DFT results

Task: estimate the r2SCAN meta-GGA result for interstitial H at the interfaces of SiO2 with both polar surfaces of 4H-SiC (2.0 Å into the amorphous SiO2 from interface 2, the C face, (000-1), of 4H-SiC against SiO2, bonded to 1 O at charge +1, bonded to 1 C at charge -1) (remark: one site in one model; a metastable level in HSE06; the H stays a proton, with its electrons on the stack's own atoms; its depth differs with its charge; the same calculation in HSE06 missed its lab check).
Answer: transition level above valence band of 4H-SiC (0/-1) 0.90 eV